Calculated properties

formula; symmetry; case; theory; remark; result
Zr2Co12Si7; P-6, #174; In_Si (site 1 of 3), 1 of 14 replaced; DFT (r2SCAN); doubtful: the moment doesn't fit the electron count, so bands are partly filled on this k-mesh; "cell spin magnetic moment 8.274 Bohr magnetons; maximum local spin moment 1.196 Bohr magnetons"
In5Ga3As8; Pmm2, #25; P_As (site 1 of 6), 1 of 16 replaced; hybrid DFT (HSE06); doubtful: it includes the strain energy of another functional's geometry; substitution energy E_sub 0.0 eV
SrHOBr; P63mc; (11-20) surface, 6.2 Å film; WC; -; calculated minimum direct energy gap 4.388 eV
SmPt2Ge2; P4/nmm, #129; -; DFT-PBEsol; -; volume 19 A^3/atom
Hf2Ir2Co2InGa; P-4m2, #115; Tl_In, 1 of 4 replaced; PBEsol+DMFT; -; "largest long-lived d-shell local moment in the paramagnetic state 0.817 Bohr magnetons; largest instantaneous d-electron local moment 1.552 Bohr magnetons"
Nb2Mo2O11; R-3m, #166; Ta_Mo, 1 of 4 replaced; r2SCAN+D3(BJ)-ATM; -; substitution energy E_sub 0.1 eV
Sc2Pd2Ge3; P21/m, #11; -; r2SCAN+SOC; -; electronic DOS in a window of about ±0.4 eV centered on the Fermi energy 0.438 states/eV per atom
LaMnFeSi2; I-4m2; -; PBEsol+DMFT; -; "largest long-lived d-shell local moment in the paramagnetic state 2.952 Bohr magnetons; largest instantaneous d-electron local moment 3.256 Bohr magnetons"